| crystal | symmetry | case | theory | remark | result | experiment |
|---|---|---|---|---|---|---|
| RuIr intermetallic | R-3m, #166 | (11-20) surface plane, 5.4 Å film | rev-vdW-DF2 | - | WF 5.11 eV | - |
| ordered CdS0.2Se0.8 | Imm2, #44 | (100) surface plane, 8.7 Å film | DFT (PBE) | - | electron affinity (EA) 4.37 eV | - |
| arsenious sulfide | P2_1/c, #14 | free-standing 2D crystal, 2 layers | DFT (PBEsol) | - | ionization potential (IP) 5.77 eV | - |
| ordered K1.5Na0.5Ga3 | I4mm, #107 | - | DFT-LDA | doubtful: the cell and its end members may not have kept one structure | K2Ga3–Na2Ga3 mixing energy (I4/mmm endmembers as reference) 5.294 meV atom⁻¹ | - |
| TaNbAsP | P3m1 | - | DFT (PBE) | - | formation energy from the elements -0.80 eV per atom | - |
| barium strontium cobalt oxide (Ba3SrCo4O12) | Pm, #6 | - | DFT (PBEsol) | - | a 4.731 Å; unit cell dimension b 5.550 Å; c-axis length 9.564 Å; lattice parameter β (conventional cell) 91.36 degrees | - |
| Si4GeC3 | P-43m | Sn substituting for Si, 1 in 16 | rSCAN | doubtful: it includes the strain energy of another functional's geometry | substitutional energy 1.57 eV | - |
| Fe | - | (001) film, about 9 Å thick | DFT (PBEsol) | - | DOS within ~0.2 eV of EF 0.885 states/eV per atom; spin polarization around the Fermi energy -32.03 %; maximum spin magnetic moment on a single atom 2.624 μ_B | - |
| rock-salt lead monosulfide | - | (001) surface plane, 5.9 Å film | DFT (PBEsol) | - | electron affinity (EA) 2.90 eV | PbS (Fm-3m): electron affinity 4.6 eV (300 K) |
| CuGaSSe | P3m1, #156 | arsenic at the sulfur position, 25% As | DFT (PBEsol) | - | a 3.846 Å; c-axis length 6.421 Å; average nearest-neighbor distance at the 4-coordinate dopant site 2.411 Å; volume change per atom 0.502 % | - |
| Ga2AlAsSb2 | P3m1, #156 | - | SCAN | doubtful: it includes the strain energy of another functional's geometry | formation energy from the elements -0.22 eV per atom | - |
| ordered W0.5Mo0.5 | Cmmm, #65 | (010) surface plane, 13.5 Å film | DFT (PBEsol) | doubtful: it includes the strain energy of another functional's geometry | surface formation energy 3.32 J m⁻² | - |
| magnesium metavanadate | C2/m, #12 | neutral missing vanadium atom, 27-atom cell | r2SCAN meta-GGA | - | mean outward displacement of first-shell atoms from the defect site -0.072 Å; largest atomic shift in the host crystal 0.846 Å | - |
| gallium aluminum nitride (GaAl2N3) | P-3m1, #164 | sulfur at the nitrogen position (site 4 of 4), 1 in 24 | DFT (PBE) | - | a 2.955 Å; c-axis length 14.56 Å; average nearest-neighbor distance at the 6-coordinate dopant site 2.276 Å; volume change per atom 3.555 % | - |
| C49 titanium disilicide | Cmcm, #63 | (001) surface plane, 7.1 Å film | revPBE | - | WF 4.17 eV | TiSi2 (Fddd): work function 3.95 eV |
| Fe3Co2Ni | Cmmm | - | DFT (PBE) | - | a 3.896 Å; unit cell dimension b 11.70 Å; c-axis length 3.022 Å; mass per unit volume 8.299 g/cm³; mean NN distance 2.455 Å; minimum interatomic distance 2.445 Å | - |
| hafnium zirconium titanium oxide (Hf2ZrTiO8) | I-42m, #121 | neutral missing oxygen atom (4-fold site), 24-atom cell | HSEsol | - | calculated maximum bandgap in the neighbourhood of the Fermi energy 3.069 eV; calculated energy separation between the highest filled and lowest empty states 1.657 eV | - |
| copper manganese antimonide (CuMnSb) | I-4m2, #119 | neutral missing manganese atom, 24-atom cell | DFT (PBEsol) | - | DOS within ~0.4 eV of EF 0.361 states/eV per atom; spin polarization around the Fermi energy -0.77 %; total magnetization of the cell 4.269 μ_B; maximum spin magnetic moment on a single atom 3.768 μ_B | - |
| Ni3Zn2Al intermetallic | P4/mmm, #123 | - | DFT (PBE) | - | lowest optical-branch frequency at the BZ center (negative for an imaginary mode) 119.3 cm-1 | - |
| MnCoAlIn intermetallic | Imma, #74 | - | DFT (PBE) | - | DOS within ~0.4 eV of EF 0.886 states/eV per atom; spin polarization around the Fermi energy -38.26 %; maximum spin magnetic moment on a single atom 2.588 μ_B; MnCoAl2–MnCoIn2 mixing energy (P4/mmm endmembers as reference) 109.3 meV atom⁻¹ | - |
| titanium carbide (Ti8C5) | R-3m, #166 | - | WC | - | calculated energy band gap 0.00 eV | - |
| Cd2Sn2As3P | C2, #5 | - | PET-OMat-S (machine-learned potential) | - | average volume per atom 28.7 A^3/atom | - |
| TiCu2 intermetallic | Cmcm, #63 | (001) surface plane, 10.9 Å film | r2SCAN meta-GGA | - | WF 4.60 eV | - |
| ordered PbS0.5Se0.5 | R-3m, #166 | neutral missing lead atom, 28-atom cell, from the pure elements | PET-OMAD-S (machine-learned potential) | - | energy of formation 1.76 eV | - |
| FeSi-type PtAl | - | (001) surface plane, 7.4 Å film | DFT (PBEsol) | - | DOS within ~0.2 eV of EF 0.339 states/eV per atom | - |
| NiBrI | R3m, #160 | neutral iodine antisite on the bromine site, 24-atom cell, from the pure elements | SevenNet-l3i5 (machine-learned potential) | doubtful: it includes the strain energy of another functional's geometry | energy of formation 0.43 eV | - |
| TiZr3SSe7 | P3m1, #156 | - | r2SCAN meta-GGA | - | DOS within ~0.4 eV of EF 0.129 states/eV per atom | - |
| MoSTe | Cm, #8 | free-standing 2D crystal, 2 layers | r²SCAN+rVV10 | - | ionization potential (IP) 5.14 eV | - |
| In3GaSbBi3 | Pmm2, #25 | - | rev-vdW-DF2 | - | a 4.874 Å; unit cell dimension b 4.885 Å; c-axis length 9.729 Å | - |
| cobalt nickel silicide (Co3NiSi8) | Pm-3m, #221 | neutral missing silicon atom, 24-atom cell, from the pure elements | DFT-LDA | - | energy of formation 2.75 eV | - |
| ZrTiN2 | R-3m | (10-10) surface, 5.3 Å film | RPBE | - | DOS within ~0.2 eV of EF 0.491 states/eV per atom | - |
| MgAl7 intermetallic | R-3m, #166 | - | PET-MAD-S 1.6 (machine-learned potential) | - | K0 77 GPa | - |